crystal  space group  system  functional  nearest-neighbour O–N distance, charge state +2 [Å]  nearest-neighbour O–N distance, charge state +1 [Å]  nearest-neighbour O–N distance, charge state 0 [Å]  nearest-neighbour O–Si distance, charge state -1 [Å]  nearest-neighbour O–Si distance, charge state -2 [Å]
β-Si3N4  P63/m  interstitial O  DD-RSH-CAM  1.39  1.28  1.47  1.75  1.72